Task: estimate the DD-PBE0 on HSE06 geometries result for Y on Al's site next to interstitial N in wurtzite AlN [P63mc] (charge +2, spin 1/2, about C1 symmetry, nucleus: Al with 5 N at 1.86 to 2.14 Å and 2 Al at 2.61 to 2.62 Å, 1.88 Å from the atom with the most spin).
Answer: e²qQ/h of ²⁷Al 11.7 MHz and atomic spin population (Voronoi partitioning) 0.011 electrons

Q: What does r2SCAN on HSE06 geometries give for a defect pair of beryllium incorporated on the gallium sublattice and indium incorporated on the gallium sublattice in β-Ga$_2$O$_3$ (charge +1, spin 1, on the Ga site with 4 O at a mean 1.84 Å and the Ga site with 6 O at a mean 2.00 Å, about C1 symmetry, nucleus: O with 3 Ga at 1.87 to 2.00 Å, 4.55 Å from the atom with the most spin)?
A: The ¹⁷O quadrupole coupling constant is 1.04 MHz and the atomic spin population (Voronoi partitioning) is 0.249 electrons.

Task: estimate the HSE06 on r2SCAN geometries result for an In atom (bonded to 5 O; 3.52 Å from the defect) at an O vacancy holding one H (charge +1; as H on metal; the missing O was bonded to 4 In; nearest metals In at 2.3 Å, In at 2.4 Å, In at 2.5 Å, In at 2.5 Å and In at 3.0 Å) in amorphous-phase In$_2$O$_3$ (remark: such values missed their lab check, which had only other elements; a learned potential made the glass).
Answer: C_Q(¹¹⁵In) 180 MHz

Task: estimate the HSE result for an N vacancy with added 2 H near the interface of Si3N4 on Si(001) (2.1 Å into the amorphous Si3N4 from interface 1) (remark: one site in one model; the defect moves or rebonds away from this site).
Answer: total spin magnetic moment (q = +3) 0.00 μB

Task: estimate the PBEsol ΔSCF on r2SCAN+rVV10 geometries result for a Ru atom (in O2Ru; bonded to 2 O, and to 2 Ti of the surface) of reacted RuO4 (split into ORu (on Ti) and 3 × O (on Ti)) on pristine Ti(0001) (θ = 0.84 nm⁻²) (remark: its lab check passed, but had no case like this; its calibration, in a metal, may not carry over; other products may be lower; less sure for a transition metal in a compound).
Answer: E$_B$(Ru 3d5/2) (E$_F$ = 0, calibrated to one experimental line) 279.09 eV

Q: What does r2SCAN+rVV10 give for the etch step HCl(g) → Cl (on 1 Si) + H (on 1 N) (HCl splitting its H-Cl bond, starting over Si and N) on β-Si$_3$N$_4$(10$\bar{1}$0) (clean surface) (computational cell spanning 1.32 nm² in the surface plane) (remark: not checked against measurements; a barrierless path may exist)?
A: The reverse barrier is 3.67 eV.

Q: What does LAK ΔSCF on r2SCAN geometries give for a Ga atom (neighbours O at 1.76, 1.77 and 1.79 Å; nearest metal Zn at 2.84 Å; 2.59 Å from the defect) at an O vacancy (charge +2; the missing O was bonded to 1 Ga and 2 Zn; nearest metals Zn at 1.7 Å, Ga at 2.6 Å, Zn at 3.1 Å, Zn at 3.2 Å and Ga at 3.3 Å) in amorphous Ga-Zn oxide (Ga:Zn = 1:2) (remark: not checked against measurements; a learned potential made the glass; without the cell's charged background, about 0.2 eV higher per unit of positive charge)?
A: The ΔBE(Ga 2p) relative to the Ga mean in the defect-free film is 0.65 eV.

Task: estimate the DD-RSH-CAM result for Rh on Hf's site in HfZrO4 [P-1] (an ordered alloy) (remark: this charge state isn't settled).
Answer: nearest-neighbour Rh–O distance, charge state 0 1.90 angstrom, off-center distance of the Rh dopant, charge state 0 0.25 angstrom, nearest-neighbour Rh–O distance, charge state -1 1.95 angstrom, off-center distance of the Rh dopant, charge state -1 0.30 angstrom, nearest-neighbour Rh–O distance, charge state -2 2.00 angstrom and off-center distance of the Rh dopant, charge state -2 0.32 angstrom

Q: What does HSE give for a defect pair of carbon incorporated on the silicon sublattice and a vacant oxygen site in quartz (SiO$_2$) [No. 154] (total magnetic moment 0 μB for q = -2 and 1 μB for q = -3, metastable configuration at q = -2) (remark: it has rearranged away from the named sites; an unsure charge correction)?
A: The ΔQ in the one-dimensional configuration coordinate diagram (-2/-3) is 13.50 amu^½ Å and the largest single-atom relaxation between charge states -2 and -3 is 1.67 angstrom.

Q: What does HSE06 at r2SCAN's lattice give for a defect pair of silicon incorporated on the gallium sublattice and hydrogen at an interstitial site in cubic GaP (charge 0, C3v symmetry, local vibrational mode: the 3rd highest of 4, 2-fold degenerate)?
A: The harmonic wavenumber for a supercell of 64 lattice sites with single-k-point sampling is 484 1/cm.

Q: What does GGA-PBEsol give for the band of the symmetric Mo-F stretch of F bonded to Mo (mixed with the Al-O stretch of O bonded to three Al and Mo; one mode per cell) at the reacting site after the step MoF6 → MoF5* + F* on Al$_2$O$_3$(0001) (α phase, bare surface) (cell covering 1.4 square nanometres) (remark: such values missed their lab check in r2SCAN+rVV10; the product may have lower forms; less sure, as it couples to atoms that were held)?
A: The harmonic normal-mode frequency is 693 1/cm.

Task: estimate the B3LYP-D4/C-PCM result for the TS3 structure on the Hf–O cleavage pathway of Hf(OH)$_3$-OHf(OH)$_3$ (a molecular model of HfO$_2$) reacting with HF in water (4 further explicit waters, etchant at 1 mol/L, a path on which the metal first binds the new group; at this point: Hf-O breaks).
Answer: interatomic distance r(Hf-O) for the bond to the departing group 2.834 angstrom and magnitude of the imaginary wavenumber 105 1/cm